formula & space group & functional & result \\
\hline
Ge2SSeTe2 & C2/m & DFT-PBE & density of states within about 0.4 eV of the Fermi level 0.352 states/eV per atom \\
HfSn$_{2}$S$_{6}$ & P$\bar{3}$m1 & DFT (LDA) & volume 21.4 Å³ per atom \\